aluminum nitride, Y on the Al site paired with Zn on the Al site, in its lowest form at each charge | HSE (remark: a charge isn't stable at this strain; not checked against measurements) | change in formation energy at +2% biaxial strain in the (001) plane (charge +1, Fermi level at the valence band top): -606 meV
rhombohedral barium titanate (space group #160), interstitial Na, in the growth that favours it most, with chemical potentials relative to the elements of 0 eV for Na | r²SCAN with HSE06 band edges (remark: a lower state may be missing; not checked against measurements) | formation energy with Fermi level at valence band top (charge +1): -0.18 eV | formation energy with Fermi level in mid gap: 1.80 eV
InAs (space group F-43m), under a constant hydrostatic pressure of 8 GPa, in shear on (111) along [11-2], other stresses relaxed, stress and strain counted from the hydrostatic state | RPBE (remark: not checked against measurements) | ideal shear strength (first peak of the true stress): 2.11 GPa | engineering shear strain at the peak stress: 24.5 %
surface-fluorinated monoclinic ZrO2(-111) (F coverage: 18.0 atoms/nm²), reaction Zr* + 4 F* + SiCl4(g) → Zr vacancy + ZrF3Cl(g) + SiFCl3(g) at a top Zr atom (originally bonded to 6 F; already out on the surface, 6.4 Å from its lattice site), in a rebuilt form of the surface, 1.33 nm² cell | ωB97M-V//r²SCAN+rVV10 (remark: r2SCAN+rVV10 missed its lab check on which materials etch; the surface has many rebuilt forms, and lower ones may exist; the surface is metastable, as it has a lower form) | overall reaction energy per atom removed: 2.23 eV
conversion of adsorbed CHCHCHCHCCH2C and adsorbed oxygen into adsorbed CHCCHCHCCH2C and adsorbed OH on Ir(100) | optB88-vdW//rev-vdW-DF2 (remark: the same calculation in rev-vdW-DF2 missed its lab check) | activation barrier from the separately adsorbed reactants: 1.32 eV
amorphous In-Ga oxide (In:Ga = 2:1), metal with a share of the trapped electrons at an O vacancy holding one H (charge -1; with two electrons trapped on metals) | LAK ΔSCF on r²SCAN geometries (remark: not checked against measurements; a learned potential made the glass; most sites may ionize in a larger cell; some sites aren't minima in HSE06; some sites include a lasting rearrangement of the glass; most sites are probably less stable than at charge +1) | scatter (1σ) of the core-level Ga 2p binding-energy shift (over 16 sites where that is Ga): 0.17 eV | scatter (1σ) of the core-level In 3d binding-energy shift (over 26 sites where that is In): 0.21 eV
zinc orthostannate (space group #91), Cu on the Sn site | DD-RSH-CAM (remark: this charge state isn't settled) | distance from the Cu atom to its nearest neighbour, O (charge +1): 1.95 Å | displacement of the Cu atom from the lattice site (charge +1): 0.12 Å | distance from the Cu atom to its nearest neighbour, O (charge 0): 1.94 Å | displacement of the Cu atom from the lattice site (charge 0): 0.09 Å | distance from the Cu atom to its nearest neighbour, O (charge -1): 1.94 Å | displacement of the Cu atom from the lattice site (charge -1): 0.02 Å
bare Co(0001), Cl atom (in Cl4Ta; bonded to Ta, and to 2 Co of the surface; one of 2 alike) of the adsorbed product of the step TaCl5 → TaCl4* + Cl*, coverage 1.19 per nm² | PBEsol ΔSCF on r²SCAN+rVV10 geometries (remark: its lab check passed, but had no case like this; the product may have lower forms) | core-level Cl 2p3/2 binding energy (from the Fermi level, calibrated to one measured line): 199.01 eV